First-principles data

We ran r2SCAN+rVV10 on the ligand transfer F* + CH3COCl → Cl* + CH3COF, which hands Cl to a top Al atom (originally bonded to 3 O and 3 F) on fluorinated α-Al2O3(0001) with 15.3 F/nm² (lateral cell area of 1.37 nm²) (remark: not checked against measurements; a surface atom is also pulled from its site; the product has a lower form) and found that its ΔE (separated reactants → separated products) is 2.70 eV and its desorption energy of the gaseous reaction product is 0.55 eV.
When the reaction Al-O + NH3 → Al-NH2 + H-O of one molecule with one Al-O bond in amorphous Al2SiO5 (at one 1.72 Å bond picked for a low transition state and for a low product, with the attacked Al bonded to 4 O, and the leaving O to 2 Al at an angle of 169° to the bond) is calculated with r2SCAN on r2SCAN+rVV10 geometries (remark: the same calculation in r2SCAN+rVV10 missed its lab check on reaction energies; a learned potential made the glass; other bonds change too; the search is unsure in glasses with a metal; the attacked bond doesn't fully break), the E(product) − E(empty glass) − E(free molecule) is -0.94 eV.
When splitting of CHCHO* into co-products HCO* and CH* on the (100) face of iridium is calculated with RPBE//rev-vdW-DF2 (remark: not checked against measurements), the ΔE_rxn (species adsorbed separately) is -0.60 eV.
We ran RPBE//rev-vdW-DF2 on the reaction cyclo[CH2CH2CH2CH2CH2]* → cyclo[CH2CH2CH2CH2CH]* + H* on Si-terminated HfSi(210) (axes b < c < a) (remark: not checked against measurements) and found that its ΔE_rxn (species adsorbed separately) is 0.99 eV.
When dissociative loss of I from Al(CH3CH(CH2)CH3)2I* to Al(CH3CH(CH2)CH3)2* + I* on Al-terminated ZrAl3(110) of D0₂₃ type is calculated with r2SCAN+rVV10//rev-vdW-DF2 (remark: this method puts whole depositions too far uphill), the ΔE_rxn (species adsorbed separately) is -0.35 eV.
When the reaction S-S + H2O → S-OH + H-S of one molecule with one S-S bond in amorphous-phase GeS2 (bond length 2.05 Å at one typical site, S under attack bonded to 1 S and 1 Ge, leaving S to 1 S and 1 Ge, inclined 101° to the bond) is calculated with r2SCAN on r2SCAN+rVV10 geometries (remark: the same calculation in r2SCAN+rVV10 missed its lab check on reaction energies; a learned potential made the glass), the E(product) − E(empty glass) − E(free molecule) is 0.88 eV.
We ran r2SCAN+rVV10//rev-vdW-DF2 on the reaction CH3OH* → CH2OH* + H* on Ru(0001) precovered with 5.9 Cl per nm² (1.02 nm² cell) (remark: not checked against measurements) and found that its ΔE_rxn (species adsorbed separately) is 0.23 eV.
We ran r2SCAN+rVV10 on the etch step *TaOF + *F → TaOF2(g) (the Ta is an adatom, and takes F from the terrace) on F-covered Ta(110) (0.8 F atoms per nm² on the terrace) (lateral cell area of 1.23 nm²) (remark: not checked against measurements) and found that its reaction energy to the adsorbed product in its most stable configuration found is 0.32 eV.